DFT results

- ZrPd₂Pt (Cmcm): r²SCAN shear modulus μ 77.9 GPa, elastic modulus (E) 207 GPa, Poisson ratio 0.33, crystallographic density Dx 12.9 g/cm³, bulk modulus (K) 202 GPa, universal anisotropy 0.36
- Zr₂PdPtCu₂In₂ (P4̄m2): r²SCAN shear modulus μ 40.9 GPa, elastic modulus (E) 112 GPa, Poisson ratio 0.37, crystallographic density Dx 10.2 g/cm³, bulk modulus (K) 147 GPa, universal anisotropy 2.6
- dihafnium sulfide (Hf₂S) (P3̄m1): r²SCAN shear modulus μ 66.8 GPa, elastic modulus (E) 173 GPa, Poisson ratio 0.29, crystallographic density Dx 11.2 g/cm³, bulk modulus (K) 139 GPa, universal anisotropy 1.7; vs experimental value: Hf2S (P63/mmc): density = 11 g/cm³ (x-ray)
- ilmenite-type zinc tin trioxide (R3̄): r²SCAN shear modulus μ 47.9 GPa, elastic modulus (E) 131 GPa, Poisson ratio 0.37, crystallographic density Dx 6.76 g/cm³, bulk modulus (K) 166 GPa, universal anisotropy 3.4
- Sc₃Cu₂Al₄ (C2/m): r²SCAN shear modulus μ 62.7 GPa, elastic modulus (E) 153 GPa, Poisson ratio 0.22, crystallographic density Dx 3.93 g/cm³, bulk modulus (K) 87.9 GPa, universal anisotropy 0.43
- Te2SO7 (Pmn21): r2SCAN+rVV10 shear modulus μ 22.2 GPa, elastic modulus (E) 55.9 GPa, Poisson ratio 0.26, crystallographic density Dx 4.65 g/cm³, bulk modulus (K) 36.4 GPa, universal anisotropy 0.66; vs experimental value: density = 4.61 g/cm³ (calculated from X-ray cell)
- Ta₃GeC (Cmcm): r²SCAN shear modulus μ 120 GPa, elastic modulus (E) 310 GPa, Poisson ratio 0.29, crystallographic density Dx 14.3 g/cm³, bulk modulus (K) 241 GPa, universal anisotropy 0.39
- LiNb3O8 (Cm): r²SCAN shear modulus μ 49.2 GPa, elastic modulus (E) 130 GPa, Poisson ratio 0.33, crystallographic density Dx 4.30 g/cm³, bulk modulus (K) 120 GPa, universal anisotropy 1.2